## SiO₂(101) (α-cristobalite, single SiOH: 4.9 nm⁻²), adsorbed product of the step O-SiMe2(NMe2)* + HCOOH → O-SiMe2(O2CH)* + HNMe2 (earlier: SiMe2(NMe2)2 binds at O-H and loses NMe2 as HNMe2), coverage 0.61 per nm²
r2SCAN on r2SCAN+rVV10 geometries results
remark: the product may have lower forms
ΔVL on adsorption with respect to the adsorbate-free substrate: -0.60 eV

## am-Al₂O₃ with a surface OH concentration of 7.2 per nm², adsorbed product of the step O-H* + SiMe3(NMe2) → O-SiMe3* + HNMe2, coverage 0.90 per nm²
r2SCAN on r2SCAN+rVV10 geometries results
remark: one small patch, and a learned potential made the glass; the surface is metastable, as it has a lower form; the product may have lower forms
ΔVL on adsorption with respect to the adsorbate-free substrate: 0.04 eV

## hydroxylated m-HfO₂(-111) with terminal and bridging OH coverages of 2.3 and 2.3 nm⁻², intact adsorbed benzotriazole, coverage 0.76 per nm²
r2SCAN on r2SCAN+rVV10 geometries results
ΔVL on adsorption with respect to the adsorbate-free substrate: -0.79 eV